1. rhombohedral ZnGaAl [No. 166]: RPBE density of states within about 0.2 eV of the Fermi level 0.328 states/eV per atom
2. orthorhombic SrPdGa₃ [No. 63], uniaxial strain ε = +2% along [100]: PBEsol volume 20.0 Å³/atom
3. trigonal InAlN₂ [No. 156]: PBEsol density 5.463 g/cm³, mean distance to the nearest neighbour 1.953 Å, lattice constant a 3.307 Å, lattice constant c 5.449 Å, mean distance from the Al site to its first shell of neighbours 1.866 Å
4. Zn5S3Se2 [R3m], +1.5% biaxial strain in the (10-10) plane: Stillinger-Weber (force field) energy relative to the unstrained cell 3.557 meV/atom, mean in-plane stress, positive in tension 1.775 GPa
5. α-Zr [P63/mmc]: revPBE density of states within about 0.2 eV of the Fermi level 1.003 states/eV per atom, mean Fermi velocity 3.373 10⁵ m/s
6. CoGe [Pm-3m], on the lattice of CoFe: PBE (remark: doubtful) magnetic moment 0.28 μB/atom
7. tetragonal TaTe₄ [No. 124], -2.4% equibiaxial strain in (001): PBEsol mean in-plane stress, positive in tension -2.738 GPa
8. rhombohedral HfNb₂VC₄ [No. 160]: r2SCAN density of states within about 0.2 eV of the Fermi level 0.395 states/eV per atom
9. rhombohedral CoPd₃Si₈ [No. 166]: PBE formation energy -0.26 eV/atom
10. trigonal InGa₂As₃ [No. 156], +1.6% equibiaxial strain in (101̄0): PBEsol lattice constant c 10.25 Å, density 5.293 g/cm³, mean distance to the nearest neighbour 2.499 Å, shortest distance from As to its first shell of neighbours 2.470 Å, longest distance from As to its first shell of neighbours 2.660 Å, strain normal to the (10-10) plane -1.069 %
11. trigonal Ga₂O₃ [No. 152]: HSE06@PBE calculated smallest direct gap 3.459 eV [measured: Ga2O3 (β, C2/m): smallest direct gap 4.9 eV (ARPES)]
12. orthorhombic BaCu₂SnSe₄ [No. 40], -3% equibiaxial strain in (001): PBE (remark: doubtful) hole mass (harmonic mean over directions) 1.166 m_e